DFT results

When Y diffusing by the vacancy mechanism in RhSi (space group #62) (Rh-substitutional, in a pair with V_Rh, axes chosen so that c > a > b, rich limits at Δμ_i = 0 or zero vacancy formation energy, whichever is reached first, without other compounds) is calculated with RPBE on r²SCAN geometries (remark: the same calculation in r2SCAN missed its lab check; may not be converged with the cell's size; an upper bound; diffusion in real samples may be far faster), the activation energy of diffusion with equilibrium vacancies (Rh-rich) is 3.54 eV and the activation energy of diffusion with equilibrium vacancies (Si-rich) is 1.96 eV.
When W diffusing by the vacancy mechanism in Ru2Al3 (space group #139) (Al-site species + V_Al pair, chemical-potential range cut off by elemental precipitation or spontaneous vacancies, stability against other compounds not imposed) is calculated with RPBE on r²SCAN geometries (remark: the same calculation in r2SCAN missed its lab check; diffusion in real samples may be far faster), the activation energy of diffusion with equilibrium vacancies (Ru-rich) is 3.02 eV and the activation energy of diffusion with equilibrium vacancies (Al-rich) is 4.15 eV.
We ran PBEsol on r²SCAN geometries on Y diffusing by the vacancy mechanism in RhAl (space group #221) (Al-site species + V_Al pair, chemical-potential range cut off by elemental precipitation or spontaneous vacancies, stability against other compounds not imposed) (remark: the same calculation in r2SCAN missed its lab check; an upper bound; diffusion in real samples may be far faster) and found that its activation energy of diffusion with equilibrium vacancies (Rh-rich) is 1.93 eV and its activation energy of diffusion with equilibrium vacancies (Al-rich) is 3.87 eV.
We ran RPBE on r²SCAN geometries on Ta diffusing by the vacancy mechanism in RuSi (space group #221) (Ru-site species + V_Ru pair, chemical-potential range cut off by elemental precipitation or spontaneous vacancies, stability against other compounds not imposed) (remark: the same calculation in r2SCAN missed its lab check; an upper bound; diffusion in real samples may be far faster) and found that its activation energy of diffusion with equilibrium vacancies (Ru-rich) is 4.20 eV and its activation energy of diffusion with equilibrium vacancies (Si-rich) is 3.73 eV.
When Zn diffusing by the vacancy mechanism in Ni2Si (space group #62) (Ni-substitutional, in a pair with V_Ni, axes chosen so that c > a > b, rich limits at Δμ_i = 0 or zero vacancy formation energy, whichever is reached first, without other compounds) is calculated with PBEsol on r²SCAN geometries (remark: the same calculation in r2SCAN missed its lab check; diffusion in real samples may be far faster), the activation energy of diffusion with equilibrium vacancies (Ni-rich) is 2.39 eV and the activation energy of diffusion with equilibrium vacancies (Si-rich) is 1.45 eV.
When Os migration by the vacancy mechanism in MoSi2 (space group I4/mmm) (on Mo's site, paired with a vacancy of Mo, rich limits set by the pure elements or spontaneous vacancies, ignoring other compounds) is calculated with RPBE on r²SCAN geometries (remark: the same calculation in r2SCAN missed its lab check; may not be converged with the cell's size; an upper bound; diffusion in real samples may be far faster), the activation energy of diffusion with equilibrium vacancies (Mo-rich) is 9.21 eV and the activation energy of diffusion with equilibrium vacancies (Si-rich) is 7.83 eV.
When Si diffusing by the vacancy mechanism in TaN (space group #189) (Ta-site species + V_Ta pair, chemical-potential range cut off by elemental precipitation or spontaneous vacancies, stability against other compounds not imposed) is calculated with RPBE on r²SCAN geometries (remark: the same calculation in r2SCAN missed its lab check; may not be converged with the cell's size; diffusion in real samples may be far faster), the activation energy of diffusion with equilibrium vacancies (Ta-rich) is 6.16 eV and the activation energy of diffusion with equilibrium vacancies (N-rich) is 4.19 eV.
When Sb migration by the vacancy mechanism in IrO2 (space group P42/mnm) (on Ir's site, paired with a vacancy of Ir, rich limits set by the pure elements or spontaneous vacancies, ignoring other compounds) is calculated with PBEsol on r²SCAN geometries (remark: the same calculation in r2SCAN missed its lab check; a structure wasn't relaxed in its final electronic state; diffusion in real samples may be far faster), the activation energy of diffusion with equilibrium vacancies (Ir-rich) is 7.52 eV and the activation energy of diffusion with equilibrium vacancies (O-rich) is 4.87 eV.
When Nb diffusing by the vacancy mechanism in RuAl (space group #221) (Al-site species + V_Al pair, chemical-potential range cut off by elemental precipitation or spontaneous vacancies, stability against other compounds not imposed) is calculated with RPBE on r²SCAN geometries (remark: the same calculation in r2SCAN missed its lab check; the vacancy wasn't relaxed in its final electronic state; diffusion in real samples may be far faster), the activation energy of diffusion with equilibrium vacancies (Ru-rich) is 5.71 eV and the activation energy of diffusion with equilibrium vacancies (Al-rich) is 6.98 eV.
We ran optB86b-vdW on r²SCAN geometries on Sc diffusing by the vacancy mechanism in HfB2 (space group #191) (Hf-site species + V_Hf pair, chemical-potential range cut off by elemental precipitation or spontaneous vacancies, stability against other compounds not imposed) (remark: the same calculation in r2SCAN missed its lab check; may not be converged with the cell's size; diffusion in real samples may be far faster) and found that its activation energy of diffusion with equilibrium vacancies (Hf-rich) is 11.29 eV and its activation energy of diffusion with equilibrium vacancies (B-rich) is 8.17 eV.
We ran PBEsol on r²SCAN geometries on Ga diffusing by the vacancy mechanism in TaSi2 (space group #180) (Si-site species + V_Si pair, chemical-potential range cut off by elemental precipitation or spontaneous vacancies, stability against other compounds not imposed) (remark: the same calculation in r2SCAN missed its lab check; diffusion in real samples may be far faster) and found that its activation energy of diffusion with equilibrium vacancies (Ta-rich) is 2.19 eV and its activation energy of diffusion with equilibrium vacancies (Si-rich) is 3.06 eV.